Simulation summary

1. ZrSiO (space group #129): r2SCAN net magnetic moment 0.00 μB/atom